We ran HISS on Mg$_{6}$CdZnO$_{8}$ (C2/m, monoclinic) and found that its computed largest energy gap near the Fermi level is 5.512 eV and its computed ε(lowest unoccupied) − ε(highest occupied) is 5.512 eV. We ran HSE06 on a Mo-on-Ti substitution (site 2 of 3) in TiTaC$_{2}$ (R-3m, rhombohedral) (25% Mo substitution) and found that its mean density of states in a window of roughly ±0.4 eV centred on E$_{F}$ is 0.244 states/eV per atom. We ran r2SCAN on Ta substituting for W (site 1 of 2) in MgW4Ir5 (P4/mmm) (1 in 16) and found that its a is 2.798 angstrom, its c is 19.10 angstrom, its ⟨d$_{NN}$⟩ (dopant site, 12-fold coordination) is 2.763 angstrom and its change in cell volume per atom is 0.291 %. When Mo2CoNi2Si4 (P-3m1) is calculated with r2SCAN, the a is 3.777 angstrom, the c is 10.07 angstrom, the density is 6.413 g cm⁻³, the mean nearest-neighbor separation is 2.339 angstrom and the minimum interatomic distance is 2.266 angstrom. When an In-on-Mn substitution in Y$_{2}$MnSe$_{4}$ (I4$_{1}$/amd, tetragonal) (1 in every 4 substituted) is calculated with r2SCAN+rVV10 (remark: doubtful: the moment doesn't fit the electron count, so bands are partly filled on this k-mesh), the computed largest energy gap near the Fermi level is 0.578 eV and the computed ε(lowest unoccupied) − ε(highest occupied) is 0.000 eV. When an Al-on-Si substitution in V$_{3}$C$_{2}$Si (P6$_{3}$/mmc, hexagonal) (1 in every 8 substituted) is calculated with mBEEF, the mean density of states in a window of roughly ±0.4 eV centred on E$_{F}$ is 0.635 states/eV per atom. We ran HSE06 on Sr$_{2}$Sc$_{2}$Ag$_{2}$Te$_{3}$Se$_{3}$ (Amm2, orthorhombic) and found that its computed VBM–CBM gap is 1.4 eV. We ran LDA on a (001)-oriented slab of Mo$_{2}$Pd$_{3}$ (film thickness ~10 Å, {100}-oriented with respect to the parent cubic axes, Ag in place of the outermost Pd) and found that its mean density of states in a window of roughly ±0.2 eV centred on E$_{F}$ is 1.005 states/eV per atom. We ran LDA on a Zn-on-Ga substitution (site 2 of 4) in ordered GaTe$_{0.75}$S$_{0.25}$ (P-3m1, trigonal) (1 in every 24 substituted) (remark: doubtful: it includes the strain energy of another functional's geometry) and found that its ΔE$_{sub}$ is 0.6 eV. When an Au-on-Cu substitution in wurtzite-stannite MgCu$_{2}$SiSe$_{4}$ (1 in every 8 substituted) is calculated with DD-RSH-CAM, the computed largest energy gap near the Fermi level is 2.681 eV and the computed ε(lowest unoccupied) − ε(highest occupied) is 2.681 eV. When the (11-20) surface of AgCu (R-3m) (6.9 Å film) is calculated with PBEsol (remark: doubtful), the mean density of states in a window of roughly ±0.2 eV centred on E$_{F}$ is 0.281 states/eV per atom. We ran PBEsol on a Mg-on-Ti substitution (next to 8 Mn) in Ti$_{4}$Mn$_{3}$Fe (P4/mmm, tetragonal) (1 in every 16 substituted) and found that its ΔE$_{sub}$ is 2.0 eV. We ran WC on a Zr-on-Zn substitution in stannite Cu$_{2}$ZnGeTe$_{4}$ (1 in every 4 substituted) (remark: doubtful) and found that its total magnetic moment per cell is 0.446 μ_B and its largest on-site spin moment is 0.225 μ_B. We ran HSE06 on Y$_{2}$Pt$_{3}$Cu (P6$_{3}$/mmc, hexagonal) and found that its mean density of states in a window of roughly ±0.4 eV centred on E$_{F}$ is 0.309 states/eV per atom. When NiPdGe$_{2}$ (Pmn2$_{1}$, orthorhombic) is calculated with PBEsol, the V/N is 15 Å³/atom. We ran r2SCAN+D3(BJ) on Sb substituting for S (site 1 of 4) in Nb2MoVS8 (P-6m2) (12.5% Sb) and found that its a is 3.230 angstrom, its c is 25.39 angstrom, its ⟨d$_{NN}$⟩ (dopant site, 3-fold coordination) is 2.995 angstrom and its change in cell volume per atom is 2.406 %. We ran r2SCAN on a neutral Hf vacancy in HfZrSbAs (P-6m2, hexagonal) (32-atom simulation cell) and found that its mean density of states in a window of roughly ±0.4 eV centred on E$_{F}$ is 0.414 states/eV per atom. We ran r2SCAN+D3(BJ)-ATM on a H-on-O substitution (5-fold site) in Ba$_{4}$Ta$_{2}$O$_{9}$ (P6$_{3}$/m, hexagonal) (1 in every 18 substituted) and found that its computed largest energy gap near the Fermi level is 3.189 eV and its computed ε(lowest unoccupied) − ε(highest occupied) is 0.607 eV. We ran PBEsol on NdSb$_{2}$O$_{4}$I (P4/mmm, tetragonal) and found that its a is 3.850 angstrom, its c is 9.341 angstrom, its density is 6.940 g cm⁻³, its mean nearest-neighbor separation is 2.372 angstrom and its mean Sb–neighbor distance (4 nearest neighbors) is 2.177 angstrom. We ran r2SCAN on Cu$_{2}$Al$_{2}$S$_{3}$Te (C2, monoclinic) and found that its a is 12.07 angstrom, its cell length b is 5.478 angstrom and its c is 5.487 angstrom. We ran PBEsol on the Hg$_{2}$ZnSe$_{3}$ (11-20) surface (P3m1, trigonal) (6.3 Å thin film) and found that its electron affinity is 4.4 eV. When Ga7NiSb8 (P-4m2) (far pair) is calculated with HSE06, the computed largest energy gap near the Fermi level is 0.294 eV and the computed ε(lowest unoccupied) − ε(highest occupied) is 0.000 eV. When a neutral Pd vacancy (site 2 of 2) in Nb12Pd3In (Pmmm) (32-atom cell, from the pure elements) is calculated with PBEsol, the defect formation enthalpy ΔH$_{f}$ is 4.0 eV. We ran PBEsol on Ag$_{4}$Al$_{3}$ (Immm, orthorhombic) and found that its computed VBM–CBM gap is 0.0 eV. We ran HSE06 on a neutral Ni vacancy in Ti$_{2}$Ni (I4/mcm, tetragonal) (24-atom simulation cell) and found that its mean density of states in a window of roughly ±0.4 eV centred on E$_{F}$ is 0.944 states/eV per atom. We ran HSE06 on CdAl$_{4}$P$_{4}$Se (R3m, rhombohedral) and found that its computed largest energy gap near the Fermi level is 2.269 eV and its computed ε(lowest unoccupied) − ε(highest occupied) is 2.269 eV. When a Pt-on-Ir substitution (next to 7 Ir and 5 Ti) in TiIr$_{2}$ (C2/m, monoclinic) (1 in every 24 substituted) is calculated with r2SCAN, the mean density of states in a window of roughly ±0.4 eV centred on E$_{F}$ is 0.557 states/eV per atom. We ran WC on the Pt$_{4}$Pd$_{4}$Zn (110) surface (I4/mmm, tetragonal) (17.4 Å thin film) (remark: doubtful: it includes the strain energy of another functional's geometry) and found that its γ$_{surf}$ is 1.9 J/m². When Ca$_{5}$ZnIn$_{4}$ (P4/mmm, tetragonal) is calculated with PET-OMat-S (machine-learned potential) (remark: doubtful: it relaxed to a cell whose proportions differ from the given one's by over 8%), the softest optical mode frequency at q = 0 (negative if unstable) is 43.32 cm^-1. We ran RS-DDH on double perovskite Sr2AlTaO6 (Fm-3m) and found that its computed largest energy gap near the Fermi level is 5.987 eV and its computed ε(lowest unoccupied) − ε(highest occupied) is 5.987 eV. We ran PBEsol on Rb$_{2}$PdF$_{3}$Br (Amm2, orthorhombic) and found that its V/N is 22 Å³/atom. We ran PBEsol on the BaCaAsF (100) surface (P4/nmm, tetragonal) (9.4 Å thin film) and found that its γ$_{surf}$ is 0.6 J/m².